DFT results

Ag at the Mo(110)/bcc Ta(110) coincidence interface (one solute atom per 0.63 nm², matched at 9:8 surface cells, rotated by 19.5°, Ta strained by 1.1% and 1.1%) was studied in r2SCAN meta-GGA (remark: not checked against measurements; an idealized interface, with no sites tried inside the Ta; an atom of the conductor has entered the other material), where its E_seg^FS (solute on the Ta fracture surface vs. substitutional in bulk Mo, negative if bound) equals -3.40 eV.